1. amorphous Ga-Zn-O with Ga:Zn = 1:1, O atom (bonded to 1 Ga and 2 Zn; 3.05 Å from the defect) at an O vacancy (charge +2; the missing O was bonded to 1 Ga and 3 Zn; nearest metals Ga at 2.2 Å, Zn at 2.7 Å, Zn at 2.8 Å, Zn at 2.8 Å and Zn at 3.1 Å): r²SCAN (remark: not checked against measurements; a learned potential made the glass; includes a lasting rearrangement of the glass; without the cell's charged background, about 0.2 eV higher per unit of positive charge; with the core hole its sign may differ) initial-state oxygen 1s core-electron binding energy minus its mean value in the film without defects -0.50 eV, defect-induced initial-state shift in the O 1s binding energy of the same atom -0.03 eV
2. m-hafnia, complex formed by S substituting for O and S substituting for O, +2 charge state, on the oxygen site with 3 hafnium neighbors between 2.04 and 2.14 Å: r²SCAN Bader charge of one O atom 3.2 Å from the defect center (lower value of the 2 types at that distance) -1.35 e, net Bader charge of one oxygen atom located 3.2 Å from the center of the defect, for the higher-valued of 2 kinds of site there -1.28 e, Bader charge of one Hf atom 3.3 Å from the defect center 2.60 e, Bader charge of one Hf atom 3.5 Å from the defect center 2.61 e, Bader charge of one O atom 3.5 Å from the defect center -1.31 e, Bader charge of one O atom 3.6 Å from the defect center -1.29 e
3. exchange reaction NbI<sub>5</sub>(g) + SiCl<sub>4</sub>(g) → NbClI<sub>4</sub>(g) + SiCl<sub>3</sub>I(g): PBE0-D3(BJ)//ωB97X-D3(BJ) (remark: not checked against measurements) enthalpy of reaction at 298 K 11.2 kJ/mol
4. freestanding anatase (I41/amd) TiO<sub>2</sub> (101) slab with 6 cation layers, 2 × 1 lateral supercell, no passivation, Gd_Ti ×2 and V_O ×1 per 39 Å² cell, dopants in the mid-slab layers: one-shot HSE06 on r²SCAN+rVV10 orbitals and geometries (remark: not checked against measurements; one-shot gaps come out too wide in this compound; the k-mesh can miss a band edge; 4f levels left out) EA (higher-vacuum-level surface) 4.09 eV, electron affinity (EA) on the lower-vacuum-level side 3.83 eV, computed bandgap (counting any surface states) 4.31 eV
5. otherwise H-passivated (110) surface of Si, band of the Si-Cl stretch of Cl bonded to Si (2 modes per cell) at the reacting site after the step SiH2Cl2(g) → SiH2Cl* + Cl* (at two bonded surface atoms (bare Si and bare Ge)), in-plane cell area of 1.3 nm²: GGA-PBEsol (remark: the product may have lower forms) intensity-weighted average harmonic wavenumber 519 cm⁻¹
6. beta-Si3N4 in P63/m, Mg on Si's site next to Si on N's site, on the N site with 3 Si neighbours at a mean 1.74 Å, net spin 0 μB at charge +3 and 1 μB at charge +2: r²SCAN (remark: it has rearranged away from the named sites; one vibration describes it poorly; such barriers missed their lab check, and real ones can be far lower) Marcus barrier for electron capture in charge state +3 1.22 eV, classical hole-capture energy barrier from the crossing of the configuration-coordinate curves, initial charge +2 0.39 eV, E<sub>b</sub> (Marcus), hole capture, q = +2 0.17 eV
7. α-Al2O3 in R-3c, vanadium (V, which isn't a vacancy) on Al's site, charge -1, spin 3/2, about C3 symmetry, nucleus: Al with 6 O at 1.80 to 2.00 Å, 3.23 Å from the atom with the most spin, mean of 3 alike: DD-PBE0 on HSE06 geometries ²⁷Al quadrupolar coupling constant -4.47 MHz, site spin magnetisation (Voronoi-cell integration) 0.003 electrons
8. Si-site C substitution at the coincidence interface joining tetragonal MoSi<sub>2</sub>(110) to Ru(0001), most favourable solute site, one atom per 1.24 nm² of interface, 7:19 surface-cell matching, twisted by 4.2°, Ru lattice strained 1.6% and 1.3%: r²SCAN (remark: an idealized interface, with no sites tried inside the Ru) distance from the C solute to the nearest Si atom 1.91 Å, distance from the C solute to the nearest Ru atom 2.04 Å, distance from the C solute to the nearest Mo atom 2.31 Å, atoms-in-molecules (AIM) charge of the C solute atom -1.34 e, V<sub>Vor</sub>(C solute) 11.5 Å^3
9. Cr at the Σ5 symmetric tilt grain boundary on the (310) plane with [001] tilt axis in fcc Cu, preferred segregation site, areal solute density 1/0.81 nm⁻²: r²SCAN distance from the Cr solute to the nearest Cu atom 2.66 Å, atoms-in-molecules (AIM) charge of the Cr solute atom 0.82 e, Hirshfeld spin moment of the Cr solute 3.75 μB, V<sub>Vor</sub>(Cr solute) 14.7 Å^3
10. wurtzite AlN in P63mc, Ge on Al's site next to Hf on Al's site, charge +1, spin 1/2, about C1 symmetry, nucleus: Ge with 4 N at 1.91 to 1.94 Å, part of the defect and with the most spin: r²SCAN on HSE06 geometries (remark: this charge is never the stable one) ⁷³Ge NQCC (eQV_zz/h) 19.9 MHz, site spin magnetisation (Voronoi-cell integration) 0.226 electrons
11. reaction OH* → H* + O* on Si-terminated IrSi(011) (axes b < a < c) precovered with 15.3 Si per nm², in-plane cell area 1.57 nm²: RPBE//rev-vdW-DF2 (remark: the surface itself rearranges; the barrier may be too high, as the path starts above the reactants' lowest state; the layer is metastable) reverse barrier referenced to the products adsorbed separately 1.87 eV
12. reaction MoO2(acac)2* → MoO2(CH3C(O)CHC(CH2)O)(acac)* + H* on Mo(321) precovered with 7.8 O per nm², 1.67 nm² cell, acac: acetylacetonate: rev-vdW-DF2 (remark: this method missed its lab check on clean surfaces' barriers) energy barrier for the surface reaction from the adsorbed initial state 0.37 eV, transition-state energy referenced to the vapour-phase reactant -3.19 eV
13. quartz (silicon dioxide) in #154, complex formed by Hf substituting for Si and Hf substituting for Si, charge -1, spin 1/2, about C1 symmetry, nucleus: O with 1 Si at 1.59 Å and 1 Hf at 1.96 Å, 4.62 Å from the atom with the most spin: DD-PBE0 on HSE06 geometries ¹⁷O A<sub>iso</sub> -21.8 MHz, electron–nuclear dipolar coupling constant T for ¹⁷O (A∥ = A<sub>iso</sub> + 2T) -3.08 MHz, e²qQ/h for ¹⁷O -2.91 MHz, site spin magnetisation (Voronoi-cell integration) 0.019 electrons
14. B-Nb2O5 in C2/c, B on Nb's site, with the pure elements as reservoirs: HSE (remark: a hybrid suits this metal reservoir poorly; not checked against measurements) defect formation energy with E<sub>F</sub> halfway between the VBM and CBM 5.30 eV, favored charge state for the Fermi level at the gap center -2 e, defect formation energy at the valence band maximum (q = +3) 1.33 eV, defect formation energy at the valence band maximum (q = +2) 2.14 eV, defect formation energy at the valence band maximum (q = -2) 9.38 eV
15. isolated Ta adatom on Au(111) under 3% biaxial compressive strain: transition-state theory on RPBE (remark: not checked against measurements; a lower route may have been missed; a lower site may have been missed; the adatom is metastable, as it's lower once it enters or rearranges the surface; functionals disagree on its spin; the prefactor is assumed, and may be tenfold off) single-path hopping rate in the most favorable direction at 25 °C 2.1 s⁻¹, single-path hopping rate in the most favorable direction at 100 °C 840 s⁻¹, single-path hopping rate in the most favorable direction at 250 °C 850000 s⁻¹, single-path hopping rate in the most favorable direction at 400 °C 4.2e+07 s⁻¹
16. scission of the silicon–oxygen bond of Si(OH)<sub>3</sub>-OB(OH)<sub>2</sub>, a cluster model of borosilicate glass, by HF<sub>2</sub>⁻ accompanied by NH<sub>4</sub>⁺ in water, 3 extra explicit H2O, [preassociated etchant] = 1 M, associative mechanism: r²SCAN-D4/SMD//B3LYP-D4 (remark: this method missed its lab check) G(product complex) − G(separated reactants) at 25 °C -7.6 kJ/mol
17. hexagonal lanthana in #164, complex formed by N substituting for O and Si substituting for La, charge +1, spin 1/2, on the O site with 6 La at a mean 2.73 Å, about Cs symmetry, nucleus: O with 4 La at 2.33 to 2.41 Å, 3.0 Å from the atom with the most spin, mean of 2 alike: DD-PBE0 on HSE06 geometries (remark: this charge is never the stable one) ¹⁷O A<sub>iso</sub> -0.15 MHz, electron–nuclear dipolar coupling constant T for ¹⁷O (A∥ = A<sub>iso</sub> + 2T) -0.89 MHz, e²qQ/h for ¹⁷O 0.29 MHz, site spin magnetisation (Voronoi-cell integration) 0.004 electrons
18. a shorted capacitor of tetragonal (P4mm) KNbO3 (001) between VN(001) electrodes, 16 cation planes thick, ending in NbO2 below and KO above, rock-salt VN strained to fit the film, started as one domain, polarized away from the top interface: LDA on r²SCAN+rVV10 geometries (remark: not checked against measurements; sensitive to the k-mesh; carriers spilled into the film in r2SCAN+rVV10, so barriers and fields reflect a pinned band edge, not the interface) through-thickness electric field in the film (positive along P, negative against it) 0.7 MV/cm
19. sinoite (disilicon dinitride oxide), complex formed by P substituting for Si and P substituting for Si, most stable geometry for each charge state: DD-r²SCAN (remark: not checked against measurements) Ω<sub>rel</sub> for q = -2 with E<sub>F</sub> at the valence-band maximum 12.4 Å^3, relaxation volume for q = -2, E<sub>F</sub> at the CBM -7.9 Å^3, strain derivative of the defect formation energy, dE_f/dε, for biaxial tension in the (001) plane, q = -2, E<sub>F</sub> at the VBM -209 meV/%, dE_f/dε (uniaxial stress ∥ [100], tensile ε > 0, q = -2, E<sub>F</sub> = E<sub>VBM</sub>) -33 meV/%
20. cobalt in #225, S bound to a monovacancy, ferromagnetic, equilibrium vacancy concentration, H<sub>2</sub>S and H<sub>2</sub> at 1 bar each, assuming no compound formation: PBEsol on rescaled RPBE geometries (remark: not checked against measurements; it has a very soft mode at the vacancy, so its vibrations are rough) log10 of the equilibrium concentration of dissolved S in atoms per host atom at 100 °C -4.7, log10 of the equilibrium concentration of dissolved S in atoms per host atom at 400 °C -2.7
21. 4H-silicon carbide, complex formed by Mg substituting for Si and interstitial H, Si site with quasi-cubic stacking, spin magnetic moments of 2 μB in the +1 charge state and 1 μB in the 0 charge state, with the +1 state in a metastable atomic configuration: r²SCAN (remark: one charge would lose its carrier to a band; such energies were too low in their lab check) vertical luminescence energy for conduction-band electron capture, initial defect charge +1 2.41 eV, optical ionization energy (vertical) for hole detrapping from charge +1 0.19 eV
22. alpha-gallium(III) nitride, complex formed by Sn substituting for Ga and interstitial F, q = +1, point group C1: RPBE at r²SCAN's lattice shortest F–Ga bond length at the defect 1.926 Å
23. free-molecule process MoO<sub>2</sub>Cl<sub>2</sub>(thf) + e⁻ → MoO<sub>2</sub>Cl(thf)⁺ + Cl⁻ + e⁻, thf: tetrahydrofuran: r²SCAN-D4//ωB97X-D3(BJ) (remark: not checked against measurements) 0 K thermochemical limit for the reaction 6.79 eV
24. outward diffusion of H at the Ru(10-10) surface, the most weakly bound atom of an adsorbed layer of 14.4 H atoms/nm² (10 per cell), with the others left on the surface, from its most stable site up to 2.15 Å deep to that on the surface: RPBE on rescaled rev-vdW-DF2 geometries (remark: not checked against measurements; the saddle leads to a state with another adatom moved) overall activation barrier E<sub>a</sub> (not ZPE-corrected) 0.37 eV